Computed values

Formula & Space group & System & Method & Remark & Result & lab value \\
\hline
RbKCl$_{2}$ (110) surface & P4/mmm, #123 & 12.5 Å thin film & PW91 & - & ionization energy 6.05 eV & - \\
TiSnSe4 & C2/m & sheet, 2 layers & PW91 & - & density of states N(E) averaged over approximately E$_{F}$ ± 0.2 eV 0.228 states/eV per atom & - \\
PdNiGe$_{2}$ (010) surface & P2$_{1}$/m, #11 & 7.1 Å thin film & DFT (PBE) & - & density of states N(E) averaged over approximately E$_{F}$ ± 0.2 eV 0.495 states/eV per atom & - \\
GaInAsSb (11$\bar{2}$0) surface & P3m1, #156 & 4.3 Å thin film & DFT (PBEsol) & - & conduction band minimum below the vacuum level 3.74 eV & - \\
In$_{2}$SeS & P3m1, #156 & 2D form, 1 layer thick & DFT-LDA & doubtful & conduction band minimum below the vacuum level 4.76 eV & - \\
Al$_{5}$P$_{3}$Sb$_{2}$ & Cm, #8 & - & DFT (PBEsol) & - & harmonic mean of the directional hole effective masses 0.304 m0 & - \\
Hf$_{3}$ZrC$_{4}$ & Pmmm, #47 & Sc$_\text{Zr}$, sublattice concentration 1/4 & r2SCAN meta-GGA & - & unit-cell parameter a 3.291 Å; lattice parameter b 4.654 Å; cell length c 6.583 Å; average bond length at the dopant site (6 nearest neighbors) 2.346 Å; lattice volume change on a per-atom basis -0.259 % & - \\
HfTiO$_{4}$ & I4$_{1}$/a, #88 & - & HSE06 hybrid DFT & doubtful: it includes the strain energy of another functional's geometry & formation energy referenced to the P42/nmc phases of HfO$_{2}$ and TiO$_{2}$ -68.19 meV atom⁻¹ & - \\
Ta$_{2}$O$_{5}$ (010) surface & Pmmn, #59 & 19.7 Å thin film & DFT (PBE) & - & theoretical bandgap energy 1.18 eV & Ta2O5 (phase not stated): band gap = 4.0 eV (n-type) \\
HfPt$_{2}$Se$_{6}$ & P$\bar{3}$m1, #164 & O$_\text{i}^{×}$, 36-atom supercell, referenced to the pure elements & DFT (PBE) & doubtful: it includes the strain energy of another functional's geometry & E$_{form}$ -0.88 eV & - \\
GeSiO$_{4}$ (010) surface & P2$_{1}$/c, #14 & 6.5 Å thin film & HSE06@PBE & - & theoretical bandgap energy 4.85 eV & - \\
MoSeTe & P$\bar{3}$m1, #164 & As$_\text{Se}$, sublattice concentration 1/8 & rev-vdW-DF2 & - & substitution energy 1.20 eV & - \\
Si6Ge5Sn & P3m1 & neutral Si vacancy (site 4 of 6), 36-atom cell, from the pure elements & DFT (PBE) & - & E$_{form}$ 2.60 eV & - \\
2H-SiC & - & V$_\text{Si}^{×}$, supercell of 36 atoms & r2SCAN meta-GGA & - & largest local spin magnetic moment μ$_{spin}$ 0.366 Bohr magnetons & - \\
GaAlAs$_{2}$ (010) surface & Cm, #8 & 6.0 Å thin film & DFT-LDA & - & ionization energy 5.43 eV & - \\
beta-Si3N4 & P63/m & (0001) surface, 7.3 Å film & HSE06@PBE & - & theoretical bandgap energy 3.21 eV & bulk Si3N4 (amorphous): band gap = 5.0 eV (298 K) \\
Pt$_{3}$S$_{2}$Se$_{4}$ & P$\bar{3}$m1, #164 & S$_\text{Se}^{×}$ (site 2 of 2), 36-atom supercell, referenced to the pure elements & PET-OMat-S (machine-learned potential) & doubtful: it includes the strain energy of another functional's geometry & E$_{form}$ -0.04 eV & - \\
HgZnSeTe & R3m, #160 & - & PBE+D4 & doubtful: it includes the strain energy of another functional's geometry & formation enthalpy -0.32 eV atom⁻¹ & - \\
CuAl$_{3}$ (010) surface & C2/m, #12 & 5.6 Å thin film & DFT (PBE) & doubtful: it includes the strain energy of another functional's geometry & surface formation energy 1.09 J m-2 & - \\
Mg$_{2}$SnSiN$_{4}$ (100) surface & I$\bar{4}$, #82 & 4.7 Å thin film & DFT (PBE) & - & mean distance to the closest neighbouring atom 1.904 Å; film thickness (nucleus to nucleus) 2.543 Å; shortest nearest-neighbor distance 1.751 Å & - \\
HfWCN (11$\bar{2}$0) surface & P3m1, #156 & 4.5 Å thin film & DFT (PBEsol) & - & E$_{vac}$ − E$_{F}$ 4.05 eV & - \\
NaMgBO$_{3}$ & C2/c, #15 & V$_\text{B}^{×}$, supercell of 36 atoms & r2SCAN meta-GGA & - & total magnetic moment per cell 3 Bohr magnetons; largest local spin magnetic moment μ$_{spin}$ 0.884 Bohr magnetons & - \\
GeSi$_{2}$N$_{4}$ (010) surface & P2$_{1}$/m, #11 & 7.4 Å thin film & DFT-LDA & doubtful: it includes the strain energy of another functional's geometry & surface formation energy 2.87 J m-2 & - \\
Ba3Pb7Ge2 & C2/m & - & DFT-LDA & doubtful: it includes the strain energy of another functional's geometry & formation energy referenced to the R$\bar{3}$m phases of BaPb$_{3}$ and BaGe$_{3}$ 24.86 meV atom⁻¹ & - \\
Sb$_{4}$Se$_{3}$Te$_{3}$ & Pm, #6 & 2D form, 1 layer thick & PBEsol+D3 & - & theoretical bandgap energy 0.79 eV & bulk Sb2Se1.5Te1.5 (alloy): optical gap = 0.09 eV (optical properties) \\
HfAsI & P3m1, #156 & Hf$_\text{i}^{×}$, biaxially strained by -1% in the (0001) plane (ordered-cell indices), supercell of 27 atoms & WC & - & largest local spin magnetic moment μ$_{spin}$ 0.001 Bohr magnetons & - \\
Mg$_{5}$Ag$_{2}$Zn$_{5}$ & Pm, #6 & - & PET-OMAD-S (machine-learned potential) & - & B$_{0}$ 56 GPa & - \\
HfTiS$_{4}$ (010) surface & Cmmm, #65 & 8.4 Å thin film & HSE06 hybrid DFT & - & theoretical bandgap energy 1.33 eV & - \\
Co4SiGe3 & Cm & (010) surface, 5.5 Å film & DFT (PBE) & - & E$_{vac}$ − E$_{F}$ 4.54 eV & - \\
In$_{2}$GaSb$_{3}$ (100) surface & I$\bar{4}$m2, #119 & 4.5 Å thin film & DFT-LDA & - & ionization energy 4.79 eV & - \\
BaSrZn$_{2}$O$_{2}$S$_{2}$ (010) surface & Amm2, #38 & 3.9 Å thin film & DFT (PBE) & - & ionization energy 4.68 eV & - \\
B20 NiSi & - & - & optB88-vdW & - & density of states N(E) averaged over approximately E$_{F}$ ± 0.4 eV 0.354 states/eV per atom & - \\